Simulation summary

We ran MACE-MPA-0 (machine-learned potential) on FeRu$_6$Zn (#123) and found that its shear modulus (Hill average) is 99.13 GPa, its Young's modulus (Hill average) is 262.2 GPa, its elastic constant C11 is 339.9 GPa, its elastic constant C12 is 198.9 GPa, its elastic constant C13 is 202.6 GPa and its elastic constant C33 is 325.5 GPa.

When CdPbAs$_2$ (#122) is calculated with PBEsol, the shear modulus (Hill average) is 18.93 GPa, the Young's modulus (Hill average) is 50.32 GPa, the elastic constant C11 is 64.17 GPa, the elastic constant C12 is 41.65 GPa, the elastic constant C13 is 41.11 GPa and the elastic constant C33 is 65.75 GPa.

When PbSi$_7$C$_2$ (#44) is calculated with PET-OMat-S (machine-learned potential), the shear modulus (Hill average) is 44.97 GPa, the Young's modulus (Hill average) is 116.1 GPa, the Poisson's ratio (Hill average) is 0.291, the longitudinal speed of sound in a polycrystal is 5.910 km/s, the transverse speed of sound in a polycrystal is 3.209 km/s and the elastic Debye temperature is 420.7 K.

When LaAu$_4$Al$_3$ (#123) (on the lattice of LaAu4Ga3) is calculated with HSE06 (remark: doubtful: the k-mesh, or the interpolation on it, may be too coarse), the shear modulus (Hill average) is 31.12 GPa, the Young's modulus (Hill average) is 84.35 GPa and the elastic constant C44 is 25.47 GPa.

When Au7Al (I4/mmm) is calculated with EAM (force field), the shear modulus (Hill average) is 26.37 GPa, the Young's modulus (Hill average) is 74.70 GPa, the elastic constant C11 is 168.6 GPa, the elastic constant C12 is 138.7 GPa, the elastic constant C13 is 139.5 GPa and the elastic constant C33 is 168.9 GPa.

We ran PET-OMat-S (machine-learned potential) on NiAg$_2$CuSn$_2$ (#71) and found that its shear modulus (Hill average) is 15.44 GPa, its Young's modulus (Hill average) is 43.56 GPa, its Poisson's ratio (Hill average) is 0.410, its longitudinal speed of sound in a polycrystal is 3.419 km/s, its transverse speed of sound in a polycrystal is 1.333 km/s and its elastic Debye temperature is 170.6 K.

We ran MACE-MPA-0 (machine-learned potential) on Zr$_2$Co$_2$Ni (#71) and found that its shear modulus (Hill average) is 35.69 GPa, its Young's modulus (Hill average) is 99.62 GPa, its Poisson's ratio (Hill average) is 0.396, its longitudinal speed of sound in a polycrystal is 5.145 km/s, its transverse speed of sound in a polycrystal is 2.139 km/s and its elastic Debye temperature is 290.3 K.

When AgAu$_3$Ga$_4$O$_8$ (#166) is calculated with MACE-MPA-0 (machine-learned potential), the shear modulus (Hill average) is 48.53 GPa, the Young's modulus (Hill average) is 129.2 GPa, the elastic constant C11 is 183.8 GPa, the elastic constant C12 is 76.60 GPa, the elastic constant C13 is 80.92 GPa and the elastic constant C33 is 351.9 GPa.

When aluminum monotelluride (#225) (on the lattice of InTe) is calculated with MACE-MPA-0 (machine-learned potential), the shear modulus (Hill average) is 16.12 GPa, the Young's modulus (Hill average) is 39.59 GPa, the elastic constant C11 is 44.56 GPa, the elastic constant C12 is 14.13 GPa, the elastic constant C44 is 16.75 GPa and the Poisson's ratio (Hill average) is 0.228.

We ran PET-OMat-S (machine-learned potential) on CdZn$_3$Se$_4$ (#121) and found that its shear modulus (Hill average) is 24.24 GPa, its Young's modulus (Hill average) is 63.03 GPa, its elastic constant C11 is 73.13 GPa, its elastic constant C12 is 42.69 GPa, its elastic constant C13 is 42.09 GPa and its elastic constant C33 is 72.36 GPa.

When TaFeNi2 (P4/mmm) is calculated with SevenNet-l3i5 (machine-learned potential), the shear modulus (Hill average) is 57.41 GPa, the Young's modulus (Hill average) is 159.6 GPa, the elastic constant C11 is 274.6 GPa, the elastic constant C12 is 220.7 GPa, the elastic constant C13 is 204.5 GPa and the elastic constant C33 is 371.8 GPa.

We ran MACE-MPA-0 (machine-learned potential) on Co$_3$FePdNi$_3$ (#99) and found that its shear modulus (Hill average) is 102.5 GPa, its Young's modulus (Hill average) is 262.4 GPa, its elastic constant C11 is 344.8 GPa, its elastic constant C12 is 89.09 GPa, its elastic constant C13 is 155.8 GPa and its elastic constant C33 is 301.4 GPa.